[DFT-r2SCAN] Rh₂CoAl₃ in P4/mmm, no. 123, (110) surface plane, 8.3 Å film: magnetization M = 0.09 μ_B/atom
[r2SCAN+rVV10] KNa₂P in Pmmn, no. 59, (100) surface plane, 14.7 Å film: γ_surf = 0.57 J/m^2
[DFT-PBEsol] PtPd₂Ni₄ in R3m, no. 160, Cu substitutional on Ni (next to 6 Ni, 3 Pd and 3 Pt), 6.25% Cu: lattice parameter a = 2.643 Å, lattice parameter c = 43.56 Å, mean dopant-site bond length (CN = 12) = 2.627 Å, atomic volume change ΔΩ/Ω0 = 0.166 %
[DFT-r2SCAN] CaLaRh₄In₂ in P6̄m2, no. 187, (112̄0) surface plane, 9.1 Å film: γ_surf = 1.11 J/m^2
[HISS] TiCoNi₄Al₄ in Cm, no. 8, (010) surface plane, 8.1 Å film: vacuum work function = 4.85 eV
[HLE17] corundum-type diindium trioxide, (0001) surface plane, 9.7 Å film: conduction band minimum below the vacuum level = 5.52 eV [experiment: In2O3 (Ia-3): electron affinity = 4.5 eV]
[HISS] Y₃PdIn₂Al₃ in P6̄2m, no. 189, (101̄0) surface plane, 18.5 Å film: vacuum work function = 3.63 eV
[HSE12s] SiAsS, neutral antisite As on the S sublattice in a sheet, 36-atom cell (remark: doubtful): conduction band minimum below the vacuum level = 4.72 eV
[DFT-HSE06] BaPd₄BiP₂ in P4/mmm, no. 123, neutral vacancy on the Pd sublattice, 32-atom cell: density of electronic states g(E) within roughly 0.4 eV on either side of the Fermi level = 0.420 states/eV per atom
[DFT (LDA)] WMoIrAg in Pmma, no. 51, (100) surface plane, 8.9 Å film: density of electronic states g(E) within roughly 0.2 eV on either side of the Fermi level = 0.846 states/eV per atom
[DFT-r2SCAN] Sc₄S₃ in Cmmm, no. 65, neutral vacancy on the S sublattice (site 1 of 2), 28-atom cell: average nearest-neighbor outward relaxation at the defect site = -0.042 Å, greatest distance moved by any host atom = 0.171 Å
[HISS] MgIn2Se4 in I-4: computed widest gap in the density of states around EF = 2.776 eV, computed electronic gap between occupied and empty levels = 2.776 eV
[DFT-HSE06] YCuOSe in P4/nmm, no. 129, (100) surface plane, 9.6 Å film: ionisation energy = 4.16 eV
[DFT-r2SCAN] Ga₃AlBAs₅ in Cm, no. 8, (010) surface plane, 7.7 Å film: γ_surf = 0.69 J/m^2
[Stillinger-Weber (force field)] CdHg₃Se₃Te in R3m, no. 160: average volume per atom = 29.4 A^3/atom
[DFT-r2SCAN] Sr₅N₂Se₂ in C2/m, no. 12, (110) surface plane, 9.2 Å film: γ_surf = 0.59 J/m^2
[PBEsol+D3(BJ)] K₂SrSnBr₆ in R3, no. 146, Te substitutional on Br (site 2 of 2), 16.7% Te: computed electronic gap between occupied and empty levels = 0.000 eV
[MACE-MPA-0 (machine-learned potential)] RhBi4 in P4/nbm: K0 = 56 GPa
[WC] HfWO₄ in I4₁md, no. 109, (110) surface plane, 9.6 Å film (remark: doubtful: it includes the strain energy of another functional's geometry): γ_surf = 1.45 J/m^2
[LDA (VWN)] Cu₃Ru₃NbIr in P3m1, no. 156: density of electronic states g(E) within roughly 0.4 eV on either side of the Fermi level = 0.771 states/eV per atom
[GFN1-xTB (tight binding)] ordered Sn₀.₀₆₂₅Si₀.₄₃₇₅Ge₀.₅ in P4̄m2, no. 115, Pb substitutional on Si (site 3 of 4), 1 in 14: computed electronic gap between occupied and empty levels = 0.037 eV
[MACE-MPA-0 (machine-learned potential)] Y₂HfO₅ in Cmcm, no. 63, (001) surface plane, 10.8 Å film: γ_surf = 1.34 J/m^2
[DFT-PBEsol] Ba₃Hf₂O₇ in I4/mmm, no. 139, Lu substitutional on Hf, 1 in 4 (remark: doubtful: the moment doesn't fit the electron count, so bands are partly filled on this k-mesh): net μ_spin per cell = 0.556 μB, maximum spin magnetic moment on a single atom = 0.124 μB
[DFT-HSE06] MgTl2SiTe4 in I-42m, (100) surface, 4.2 Å film: mean NN distance = 2.813 Å, z_max − z_min of the slab's atomic positions = 2.780 Å, minimum nearest-neighbour distance = 2.533 Å
[DFT-HSE06] Cd₅Zn₃S₃Se₅ in P3m1, no. 156, As substitutional on S (site 1 of 3), 1 in 9 (remark: doubtful: it includes the strain energy of another functional's geometry): ΔE_sub = 2.54 eV
[DFT-r2SCAN] Y₂Ni₃Cu in P6₃/mmc, no. 194, (101̄0) surface plane, 4.4 Å film: vacuum work function = 3.20 eV
[SOGGA] La₂Pt₄Ga₃Al in P4̄m2, no. 115, neutral antisite Pt on the Ga sublattice (4-fold site), 30-atom cell: density of electronic states g(E) within roughly 0.4 eV on either side of the Fermi level = 0.646 states/eV per atom
[DFT-PBEsol] SrAg₆As₂ in P4/mmm, no. 123, In substitutional on Ag (site 1 of 3), 1 in 24: ΔE_sub = -0.42 eV
[DFT-PBEsol] YHfCo₄ in F4̄3m, no. 216, Ca substitutional on Y, 1 in 4: density of electronic states g(E) within roughly 0.4 eV on either side of the Fermi level = 1.231 states/eV per atom, degree of spin polarisation around EF = -40.21 %, maximum spin magnetic moment on a single atom = 0.904 μB
[PET-MAD-S 1.6 (machine-learned potential)] FrSnTe₃ in P1̄, no. 2: lowest zone-center optical phonon frequency (negative if imaginary) = 15.25 1/cm
[DFT-r2SCAN] SrLaAsS in R3m, no. 160, neutral antisite La on the Sr sublattice, 28-atom cell: average nearest-neighbor outward relaxation at the defect site = -0.070 Å, greatest distance moved by any host atom = 0.079 Å
[DFT (LDA)] InAl₃P₃As in Cm, no. 8, (010) surface plane, 4.0 Å film: conduction band minimum below the vacuum level = 3.89 eV